r²SCAN gives La2Al2GeS8 [Cmc2_1] a largest Pockels coefficient of 1.50 pm/V, a largest n3r of 20.6 pm/V and a largest n3r over the permittivity along the field of 1.54 pm/V.